Compound	Space group	System	Method	Remark	Result
SiO$_{2}$(101) surface (α-cristobalite) bearing 4.9 OH/nm² as single silanols	-	reaction O-Ta(NMe2)4* + H → O-Ta(NMe2)3* + HNMe2 (ligand's removal by a hydrogen atom; following O-H* + Ta(NMe2)5 → O-Ta(NMe2)4* + HNMe2; the grafted Ta is bonded to one O of the surface), A = 1.63 nm² per surface cell	rev-vdW-DF2//r²SCAN+rVV10	not checked against measurements; an electron probably moves on adsorption; the surface has already gained unpaired spins	activation barrier (from the adsorbed state) 0.31 eV
Si(100)-(2×1):Br with one Br on each dimer atom	-	etch step (*Si)2SiBr2 → the surface without it + SiBr2(g) (SiBr2 leaving; once the site has reacted with 1 HBr), surface area of 1.18 nm² per cell	r²SCAN+rVV10	not checked against measurements; includes the strain of a crowded layer	reaction energy (to the adsorbed products, before desorption) 1.78 eV
HfO2/SiO2 on Si(001) (model 2)	-	Si atom (bonded to 3 Si at 2.35 to 2.38 Å; 0.0 Å from the defect's centre; 0.4 Å into the Si from the Si/SiO2 interface at the channel's upper face) at a Si dangling bond (backed by three Si) (charge -1; 0.4 Å into the Si from the Si/SiO2 interface at the channel's upper face) in a stack	r²SCAN ΔSCF on HSE06 geometries	atoms' shifts narrowly missed their lab check; one small model of the interface; the frozen core made Si's shifts 12% too large in test molecules	core-level Si 2p binding-energy shift (relative to the same atom without the defect) -1.43 eV
monoclinic (P21/c) Hf0.5Zr0.5O2 with La on 6.25% of the cation sites, Si on 3.12% of the cation sites and compensating vacancies on 1.56% of the O sites	-	stress-free, one quasi-random Zr15Hf14La2SiO63 cell	r2SCAN	not checked against measurements	calculated band gap (counting any defect levels) 4.45 eV
charge-compensated Ca-doped tetragonal HfO$_{2}$ (P42/nmc) with Ca on 3.12% of cation sites and vacancies on 1.56% of O sites	-	coherent with the (001) plane of the polar phase at -2% biaxial strain, in its own most stable orientation, one SQS supercell (Hf$_{31}$CaO$_{63}$)	HSE06 on r²SCAN+rVV10 geometries	not checked against measurements	calculated band gap (counting any defect levels) 5.80 eV
bare Ru(0001)	-	reaction C5H7O2* + H2O → Hacac + OH* at a full inhibitor layer of acetylacetone (enol) (bound by Hacac → C5H7O2* + ½ H2; 2.5 per nm²), 1.57 nm² cell, gas at 10 Pa	transition-state theory on rev-vdW-DF2//r²SCAN+rVV10	r2SCAN+rVV10 missed its lab check on layers' densities and losses; a higher saddle may lie on the way; the loss may only thin the layer	log10 of the net rate per site in s⁻¹, ignoring competing reactions (150 °C) -2.6; log10 of the net rate per site in s⁻¹, ignoring competing reactions (250 °C) -1.6; log10 of the net rate per site in s⁻¹, ignoring competing reactions (350 °C) -1.2; log10 of the net rate per site in s⁻¹, ignoring competing reactions (450 °C) -1.0
bare Rh(111)	-	surface Rh atom (bonded to 9 Rh, and to C of the adsorbate; 0.1 Å above the adsorbate-free surface's top heavy atom) beside intact adsorbed acetone, coverage 1.01 per nm²	r²SCAN+rVV10	-	shortest bond length Rh-Rh 2.65 Å; longest bond length Rh-Rh 2.74 Å; bond length Rh-C (to the adsorbate) 2.09 Å
the first transition state in the aqueous cleavage of the Si-N bond of Si(NH2)2(OH)-NHSiH3 (a cluster model of silicon nitride) by NH3	-	3 further explicit waters, etchant at 1 mol/L, associative path; at this point: Si-N forms	B3LYP-D4/C-PCM	-	Si-N distance (bond to the leaving group) 1.722 Å; magnitude of the imaginary frequency 94 cm-1; Si-N distance (forming bond) 2.685 Å; angle between the forming bond and the bond to the leaving group 79 degrees
an N dangling bond (backed by two Ga and one Al) near the interface of Si3N4 on the polar faces of Al0.25Ga0.75N	-	1.0 Å into the Al0.25Ga0.75N from interface 2, the N face, (000-1), of Al0.25Ga0.75N against Si3N4	HISS	one site in one model; the defect moves or rebonds away from this site; the same calculation in HSE06 failed its lab check on Si and SiC	transition level above valence band of Al0.25Ga0.75N (+1/-1) 1.94 eV
clean Mo(110) surface	-	reaction MoCl5 → MoCl4* + Cl* at a full inhibitor layer of pyrrole (bound by pyrrole → C4H4N* + ½ H2; 4.6 per nm²), less one molecule per cell,, surface cell area 1.54 nm², p = 10 Pa	transition-state theory on optB88-vdW//r²SCAN+rVV10	not checked against measurements; other bonds change too; the inhibitors move aside, over an unknown barrier; the product can fall back, so it assumes a further step that takes 1 s; with estimated vibrations	log10 of the net rate per site in s⁻¹, ignoring competing reactions (250 °C) 1.0; log10 of the net rate per site in s⁻¹, ignoring competing reactions (400 °C) 0.8; log10 of the net rate per site in s⁻¹, ignoring competing reactions (550 °C) 0.6
Al$_{3}$Ta(110) slab with one O atom substituted at the Ta site 4.0 Å below its Al-terminated surface	-	optimized geometry has O off its nominal site	rev-vdW-DF2	this method missed its lab check on pure metals	substitution energy (O taken from gaseous H2O minus H2, Ta returned to solid Ta) 0.57 eV
the gas-phase reaction Nb(iPr)F4 → NbF4 + iPr	-	-	a collision-limit estimate on PBE0-D3(BJ)	not checked against measurements	log10 of an upper bound on the high-pressure rate constant in s⁻¹ (200 °C) -2.3; log10 of an upper bound on the high-pressure rate constant in s⁻¹ (300 °C) 1.5; log10 of an upper bound on the high-pressure rate constant in s⁻¹ (400 °C) 4.1
a-InGaZnO$_{4}$ model prepared by cooling at 270 K/ps	-	O atom (bonded to 1 In and 2 Ga; 2.74 Å from the defect) at an O vacancy holding two H (charge 0; as two H on metals; the missing O was bonded to 2 In, 1 Ga and 1 Zn; nearest metals Ga at 1.8 Å, In at 2.2 Å, In at 2.3 Å, Zn at 2.3 Å and In at 3.6 Å)	HSE06 on r²SCAN geometries	such values missed their lab check; a learned potential made the glass	quadrupole coupling C_Q of ¹⁷O 4.73 MHz
the reaction Mo(C6H6)2(g) + 2 SiH3N(CH3)2(g) → MoSi2(s) + 2 C6H6(g) + 2 CH3NCH2(g) + 4 H2(g)	-	-	rev-vdW-DF2	this method missed its lab check, putting depositions too far uphill	electronic reaction energy -0.34 eV; reaction free energy with each gas at 1 bar (200 °C) -3.80 eV; reaction free energy with each gas at 1 bar (300 °C) -4.42 eV; reaction free energy with each gas at 1 bar (400 °C) -5.05 eV
amorphous HfO$_{2}$ at zero adsorbate coverage	-	etch step CCl4(g) → CCl3 (near the surface, with no covalent bond to it) + Cl (on 1 Hf), where the CCl3 is held as a cation (CCl4 breaking its C-Cl bond), surface area of 1.19 nm² per cell	RPBE//r²SCAN+rVV10	not checked against measurements; one patch of a glass that a learned potential made	adsorption energy before reaction (negative if bound) 0.28 eV; reaction energy (from the separated reactants to the product) 0.62 eV
Hf$_{0.5}$Zr$_{0.5}$O$_{2}$:Y,Ta (3.12 and 3.12 cat%, respectively) in the monoclinic P21/c phase	-	relaxed lattice parameters and positions (zero stress), one Hf$_{15}$Zr$_{15}$YTaO$_{64}$ SQS, no configurational averaging	PBEsol	-	mean static permittivity (at fixed strain) 19.6; lowest principal static permittivity (at fixed strain) 16.0; middle principal static permittivity (at fixed strain) 20.4; highest principal static permittivity (at fixed strain) 22.5
clean α-MoO$_{3}$(010) surface with an adsorbed Cu_6 cluster	-	best structure from the search, no reaction with the substrate	r²SCAN+rVV10	this method missed its lab check; may include a change of the surface itself; the program warned about an electronic state	binding energy per atom against isolated adatoms (positive if bound) 0.11 eV
O vacancy with added N near the amorphous HfO$_{2}$/amorphous InGa$_{3}$Zn$_{2}$O$_{8}$ interface	-	d$_{int}$ = 0.7 Å (in a-InGa$_{3}$Zn$_{2}$O$_{8}$, from interface #1)	r2SCAN	one site in one model; shallow levels aren't counted; includes a wider rearrangement of the stack	stable charge with the Fermi level at the VBM of amorphous InGa3Zn2O8 4 e; stable charge with the Fermi level at the CBM of amorphous InGa3Zn2O8 2 e
bare MgO (100) substrate	-	C atom (bonded to 2 H, O and C) of intact adsorbed EtOH, surface coverage 0.71 nm⁻²	PBEsol ΔSCF on r²SCAN+rVV10 geometries	-	core-level C 1s binding energy (from the vacuum level of the adsorbate-free surface, calibrated to one measured line) 291.29 eV
diamond-cubic Ge	Fd-3m	Y on Ge's site, charge -1, Y relaxed off the site	PBEsol	from a small supercell, whose images affect the defect strongly; the host's gap nearly or wholly closes in this functional; rough, as an atom is too loosely held to be harmonic; rough, as it relaxed to another structure than r2SCAN's; that move may be an artifact of one k-point; rough, as its distortion may be an artifact of one k-point	on-site force constant of Y (softest direction) 3.2 eV/Å²; on-site force constant of Y (intermediate direction) 4.5 eV/Å²; on-site force constant of Y (stiffest direction) 9.6 eV/Å²
gas-phase abstraction from MoF$_{5}$ by CH$_{3}$ to form MoF$_{4}$ and CH$_{3}$F	-	-	PBE0-D3(BJ)//ωB97X-D3(BJ)	the same calculation in ωB97M-V missed its lab check on activation energies	activation enthalpy at 298 K (from separated reactants, triplet path) 18.3 kJ/mol
amorphous In-Ga-Zn oxide (In:Ga:Zn = 2:1:2)	-	nearest metal to an H on metal at an O vacancy holding two H (charge 0)	HSE06 ΔSCF on r²SCAN geometries	not checked against measurements; a learned potential made the glass; some sites include a lasting rearrangement of the glass	core-level In 3d binding-energy shift (relative to its element's mean in the defect-free film, mean over 4 sites where that is In) -0.18 eV; core-level In 3d binding-energy shift (relative to its element's mean in the defect-free film, lowest of 4 sites where that is In) -0.41 eV; core-level In 3d binding-energy shift (relative to its element's mean in the defect-free film, highest of 4 sites where that is In) -0.06 eV; scatter (1σ) of the core-level In 3d binding-energy shift (over 4 sites where that is In) 0.15 eV
Si$_{32}$C$_{16}$O$_{48}$H$_{32}$ model of organosilicate glass (SiCOH) in which one bridge in four is CH$_{2}$	-	reaction Si-O + NH3 → Si-NH2 + H-O of one molecule with one Si-O bond, for one 1.62 Å Si–O bond chosen for its low-energy transition state, attacked Si coordinated by 4 O, leaving O by 2 Si, Si–O–Si angle 135°	r²SCAN+rVV10	the glass is a bond-switching model	calculated gap of the cell at Γ (before the molecule comes) 5.35 eV; calculated gap of the cell at Γ (with the molecule beside it, before it reacts) 5.34 eV; calculated gap of the cell at Γ (at the transition state) 5.29 eV; calculated gap of the cell at Γ (in the product) 5.39 eV
rutile (100) TiO$_{2}$/SnO$_{2}$ SL	-	1 and 3 cation planes in turn, stress-free, space group P2, the ideal rutile cell's axes, single domain at 0 K and fixed strain	r²SCAN+rVV10 with PBEsol's Born charges and ε∞	this method missed its lab check; undoped rutile TiO2 comes out much too soft	lowest principal static permittivity 14.4; middle principal static permittivity 17.4; highest principal static permittivity 20.2
the gas-phase dissociation MoO2Cl(OEt)⁻ → MoO2Cl⁻ + OEt	-	-	ωB97M-V//ωB97X-D3(BJ)	not checked against measurements; unsure, as CCSD(T) disagrees; a ground state's spin is unsure; a structure keeps a stray imaginary mode	dissociation energy at 0 K 3.57 eV
aqueous cleavage of the Si-O bond of Si(C2H5)(OH)2-OSiH3 (a cluster model of a low-k film or a silane's monolayer) by HF	-	associative pathway, 3 additional explicit waters, etchant concentration 1 mol/L	ωB97M-V/C-PCM//B3LYP-D4	this method missed its lab check	Gibbs energy of the reactant complex relative to the separated reactants (25 °C) 23.1 kJ/mol; Gibbs energy of the first intermediate relative to the separated reactants (adduct, 25 °C) 75.8 kJ/mol; Gibbs energy of the second intermediate relative to the separated reactants (adduct, 25 °C) 45.5 kJ/mol; Gibbs energy of the product complex relative to the separated reactants (25 °C) 11.4 kJ/mol
gas-phase dissociative ionization e⁻ + SiH3(NEt2) → SiH2(NEt2) + H⁺ + 2 e⁻	-	-	CCSD(T)//ωB97X-D3(BJ)	not checked against measurements	thermochemical threshold energy at 0 K 17.38 eV
Ga-Zn-O in the amorphous phase (Ga:Zn at. ratio 2:1)	-	Ga atom (bonded to 4 O; 3.17 Å from the defect) at an O vacancy (charge +2; the missing O was bonded to 2 Ga and 1 Zn; nearest metals Zn at 2.6 Å, Ga at 2.9 Å, Ga at 3.0 Å, Ga at 3.1 Å and Ga at 3.2 Å)	r2SCAN	not checked against measurements; a learned potential made the glass; without the cell's charged background, about 0.2 eV higher per unit of positive charge; with the core hole its sign may differ	initial-state Ga 1s binding-energy shift (relative to its element's mean in the defect-free film) -0.04 eV; initial-state Ga 1s binding-energy shift (relative to the same atom without the defect) 0.02 eV
post-reaction complex of the ligand exchange AlH(CH$_{3}$)$_{2}$ + BCl$_{3}$ → AlH(CH$_{3}$)Cl + BCl$_{2}$CH$_{3}$ in the gas phase	-	S = 0	PBE0-D3(BJ)//ωB97X-D3(BJ)	not checked against measurements	enthalpy at 298 K relative to the separated reactants -218.4 kJ/mol
additional Cl atom in a-Ti$_{42}$Si$_{8}$N$_{50}$	-	mean of the model structures	r2SCAN	not checked against measurements; a most stable site has a host atom moved to another place, and a lower one may have been missed; the glass itself settled at a site, which makes this unsure; a site's energy may be too low, if the glass itself settled; the glass itself settled at a saddle, which makes this unsure; a learned potential made the glass	zero-point correction to the activation energy of diffusion 0.00 eV
the Σ59 (553)[1-10] symmetric tilt grain boundary in fcc Ir	-	-	r2SCAN	not checked against measurements	work of separation 4.05 J/m²
nickel monoaluminide	Pm$\bar{3}$m	step edge parallel to [1$\bar{1}$0] between (110) terraces, unreconstructed single-layer step, vicinal (2 2 $\bar{1}$) surface, terrace width 5.7 Å, most stable edge termination in PBEsol at mid-range chemical potentials, lowest-coordinated atom 7-fold Al, excess of 0.5 Al atoms per period relative to bulk plus terraces	RPBE on rescaled PBEsol geometries	the same calculation in r2SCAN+rVV10 missed its lab check	step formation energy per period (chemical potentials midway between the pure elements' limits) 501 meV; step formation energy per length (chemical potentials midway between the pure elements' limits) 121.6 meV/Å; step formation energy per period (Ni-rich, at pure Ni's chemical potential) 823 meV; step formation energy per period (Al-rich, at pure Al's chemical potential) 179 meV